We ran vdW-DF2 on substitutional sulfur on the silicon site (S_Si) (site 2 of 2) in iron disilicide (Cmce, orthorhombic) (1 in every 16 substituted) (remark: doubtful: it includes the strain energy of another functional's geometry) and found that its substitution energy is 1.49 eV.
We ran DFT-PBEsol on substitutional nickel on the titanium site (Ni_Ti) (site 1 of 2) in barium metatitanate (C2221, orthorhombic) (1 in every 6 substituted) and found that its substitution energy is 8.13 eV.
When substitutional vanadium on the chromium site in SrMnCr2O8 (P-3, trigonal) (1 in every 6 substituted) is calculated with AM05 (remark: not the ground state; doubtful: it includes the strain energy of another functional's geometry), the substitution energy is -1.60 eV.
We ran DFT-PBEsol on substitutional carbon on the boron site (C_B) in Sc3TlB (R-3m, rhombohedral) (1 in every 7 substituted) and found that its substitution energy is -1.46 eV.